orthorhombic InNi₂YLu (space group Amm2), +3% biaxial strain in (100), no Poisson relaxation
functional: DFT-PBEsol
average nearest-neighbor distance: 2.651 Å
d_min(Lu–first shell): 2.777 Å
longest Lu bond length in the first coordination shell: 2.853 Å

cubic HgMn₆Sm₁₂ (space group Im-3)
functional: DFT-PBE
volume per atom: 25.6 Å3/atom

orthorhombic ordered Ga₀.₅Al₀.₅BSb₂ (space group Pmm2)
functional: rVV10
volume per atom: 26.7 Å3/atom

In2PAs (space group P-4m2)
functional: PBE+D3(BJ)
volume per atom: 27.2 Å3/atom

monoclinic ordered Cd₀.₂₅Zn₀.₇₅O (space group Cm), +2% uniaxial deformation along [100], cell otherwise fixed
functional: DFT-PBE
E_strained − E_unstrained: 2.530 meV/atom
stress along the uniaxial loading direction (positive for tension): 3.256 GPa

monoclinic ordered In₀.₅Ga₀.₅P₀.₇₅As₀.₂₅ (space group Cm)
functional: DFT-PBE
E_form: -0.31 eV atom⁻¹

tetragonal TlCsF₂ (space group P4/mmm), at the lattice parameters of CsKF₂
functional: DFT-PBEsol
remark: without LO-TO splitting
highest phonon wavenumber at q = 0 (without LO–TO splitting): 201 cm⁻¹

monoclinic Cr₂VNb₄N₇ (space group C2/m)
functional: vdW-DF-cx
remark: doubtful: it includes the strain energy of another functional's geometry
E_form: -1.05 eV atom⁻¹